First-principles data

1. Al5P3As2 (I-4m2), -2.25% biaxial strain in the (110) plane, other dimensions held: PBEsol (remark: doubtful) mean electronic relative permittivity 8.658, long-wavelength refractive index (mean over directions) 2.942
2. Pt1 S2 Se2 Zr1 (Pm, no. 6): LDA (remark: doubtful: it includes the strain energy of another functional's geometry) formation energy -0.93 eV per atom